Computed values

gaseous MoH2F, name: fluorodihydridomolybdenum by G0W0@ωB97X-D3(BJ)//ωB97X-D3(BJ) (remark: not checked against measurements) => EB of occupied level 7 (numbered from the HOMO, degenerate levels grouped) 14.7 eV, EB of occupied level 8 (numbered from the HOMO, degenerate levels grouped) 15.2 eV, EB of occupied level 9 (numbered from the HOMO, degenerate levels grouped) 15.5 eV, EB of occupied level 10 (numbered from the HOMO, degenerate levels grouped) 35.4 eV
orthorhombic IrSi (iridium monosilicide) (space group Pnma), one added atom of tantalum, having taken the site of one Ir, which it pushed off by r²SCAN => net Bader charge of tantalum 1.68 e, μ(Ta) 0 μB, defect relaxation volume 25.5 Å³, nearest Ta–Ir separation 2.61 Å, nearest Ta–Si separation 2.65 Å
hydroxylated (101) face of α-cristobalite SiO₂ with 4.9 OH nm⁻² present as single silanols, band of the rock of NH2 bonded to N and Ru (mixed with the twist of NH2 bonded to N and Ru; one mode per cell) at the reacting site after the step O-Ru(EtCp)* + N2H4 → O-Ru(NHNH2)* + EtCpH (earlier: Ru(EtCp)(dmpd) binds at O-H and loses dmpd as Hdmpd; dmpd = 2,4-dimethylpentadienyl), 1.6 nm² cell by rev-vdW-DF2 (remark: not checked against measurements; the product may have lower forms; less sure, as it couples to atoms that were held) => IIR per cell (E ⊥ surface) 4.1 km/mol
WO₂Cl₂ adsorbed at 4.0 N(CH₃)₂ nm⁻² precoverage on the Si-terminated tetragonal WSi₂(112) surface, 1.24 nm² cell by rev-vdW-DF2 (remark: the surface itself rearranges; the layer rearranges into a higher form than its reference, and a lower one may exist) => minimum W-W bond length between adsorbate and surface 2.52 Å, minimum adsorbate–surface W–Si distance 2.69 Å, minimum adsorbate–surface O–Si distance 1.68 Å, d_max(W-Cl) within the adsorbate 2.33 Å, d_max(W-O) within the adsorbate 1.98 Å
surface site with coordination number 5 on α-AlF₃(011̄2), ligand transfer F* + BCl3 → Cl* + BFCl2, which hands Cl to a top Al atom (originally bonded to 5 F; already with 2 Cl in place of as many F), 1.92 nm² cell by ωB97M-V//r2SCAN+rVV10 (remark: not checked against measurements; other bonds change too; the ligand ends on another atom) => energy of reaction between the separated reactants and the separated products -0.39 eV
monoclinic HfO2 (space group P21/c), F on O's site next to Zr on Hf's site, charge 0, spin 1/2, on the O site with 3 Hf at a mean 2.08 Å, about C1 symmetry, nucleus: Zr with 6 O at 2.13 to 2.27 Å and 1 F at 2.22 Å, part of the defect and with the most spin by PBEsol on HSE06 geometries => site spin magnetisation (Voronoi-cell integration) 0.396 electrons
anatase TiO₂(001) surface hydroxylated with 4.7 singly coordinated (terminal) OH per nm², reaction O-H* + O-Ti(C5H5)(NMe2)2* → (O)2Ti(C5H5)(NMe2)* + HNMe2 (later ligand exchange; following O-H* + TiCp(NMe2)3 → O-Ti(C5H5)(NMe2)2* + HNMe2; the grafted Ti is bonded to one O of the surface), 1.28 nm² cell by r2SCAN+rVV10 => Ti-O bond length of the newly formed bond in the product 1.89 Å
Al₂O₃ on InGaZnO₄ (both amorphous), added S atom (bonded to 1 O at 1.71 Å, 1 In at 2.43 Å, 1 Zn at 2.57 Å and 1 Ga at 2.65 Å; 0.7 Å into the amorphous InGaZnO4 from the interface) at an O vacancy with added S (charge +2; 0.7 Å into the amorphous InGaZnO4 from the interface) in a stack by PBEsol ΔSCF on HSE06 geometries (remark: atoms' shifts narrowly missed their lab check; one small model of the interface; includes a wider rearrangement of the stack; atoms move off their sites) => S 2p3/2 core-electron binding energy (CEBE) relative to Ev of amorphous InGaZnO₄, after one-point calibration to experiment 162.32 eV